DFT results

m-zirconium dioxide, point defect Fe_{Zr}, charge +1, spin 5/2, about C1 symmetry, nucleus: O with 1 Fe at 1.96 Å and 3 Zr at 2.19 to 2.56 Å, 1.96 Å from the atom with the most spin / PBEsol on HSE06 geometries (remark: not a gapped ground state in this method) / isotropic ¹⁷O hyperfine coupling a: -3.43 MHz / axial ¹⁷O hyperfine coupling b (A∥ = a + 2b): 1.52 MHz / quadrupole coupling eQVzz/h of ¹⁷O: -3.28 MHz / net spin on the atom (in its Voronoi cell): 0.087 electrons
IGZO [P2/m, no. 10], point defect S_{O}, Ga and Zn ordered in rows, charge +3, spin 1/2, on the O site with 3 In and 1 Zn at a mean 2.12 Å, about C1 symmetry, nucleus: O with 1 S at 1.63 Å, 1 Ga at 1.98 Å and 1 Zn at 2.19 Å, 1.63 Å from the atom with the most spin / DD-PBE0 on HSE06 geometries (remark: this charge is never the stable one) / isotropic ¹⁷O hyperfine coupling a: -8.71 MHz / axial ¹⁷O hyperfine coupling b (A∥ = a + 2b): -14.0 MHz / quadrupole coupling eQVzz/h of ¹⁷O: -10.2 MHz / net spin on the atom (in its Voronoi cell): 0.071 electrons